Simulation summary

- L12 PtNi3 [Pm-3m], +1% biaxial strain in the (111) plane: WC orbital magnetic moment of the most magnetic element 0.023 μ_B
- L10 FePt [P4/mmm], at 2 GPa: WC orbital magnetic moment of the most magnetic element 0.079 μ_B
- Heusler FeCo₂Si, -1.5% uniaxial strain along [111]: GGA-PBEsol orbital magnetic moment of the most magnetic element 0.066 μ_B, strain energy 2.975 meV atom⁻¹, uniaxial normal stress (compression negative) -5.841 GPa
- NiCo₂Fe [#123]: GGA-PBEsol orbital magnetic moment of the most magnetic element 0.045 μ_B
- CoIrOs₄Si₂ [#115], on the lattice of Mo4IrCoSi2: r²SCAN (remark: doubtful) orbital magnetic moment of the most magnetic element 0.045 μ_B
- PtFe₂B₂ [#127]: LDA orbital magnetic moment of the most magnetic element 0.023 μ_B, ν_VRH 0.369, longitudinal acoustic velocity (polycrystalline average) 5.701 km/s, isotropic aggregate V_S 2.595 km/s, Debye temperature from elastic constants 414.8 K
- AlFe₃Mg₂ [#166]: r²SCAN (remark: doubtful) orbital magnetic moment of the most magnetic element 0.051 μ_B
- TaMoCo3Al3 [Pmm2]: r²SCAN (remark: doubtful) orbital magnetic moment of the most magnetic element 0.066 μ_B
- PtFeMnTi [#216], +1.5% biaxial strain in the (001) plane: GGA-PBEsol orbital magnetic moment of the most magnetic element 0.024 μ_B, strain energy 2.850 meV atom⁻¹, average in-plane normal stress (+ tensile, − compressive) 2.635 GPa
- AgPd₂Cr [#123], at 8 GPa: rVV10 orbital magnetic moment of the most magnetic element 0.015 μ_B
- Mn2CoGe [P4/mmm], +1.5% biaxial strain in the (001) plane: rVV10 orbital magnetic moment of the most magnetic element 0.017 μ_B, strain energy 4.461 meV atom⁻¹, average in-plane normal stress (+ tensile, − compressive) 3.736 GPa
- PdCo [#51]: GGA-PBEsol orbital magnetic moment of the most magnetic element 0.092 μ_B